Calculated properties

a single Ir adatom at an A step (with a square microfacet) of Pt(111) / transition-state theory on RPBE with PBEsol's prefactor (remark: the same calculation in r2SCAN+rVV10 missed its lab check on barriers; functionals disagree on its spin; the prefactor is assumed, and may be tenfold off) / interlayer mass-transport rate per path, exchange mechanism, downward, at 25 °C 4.9e+10 s⁻¹ / interlayer mass-transport rate per path, exchange mechanism, downward, at 100 °C 1.1e+11 s⁻¹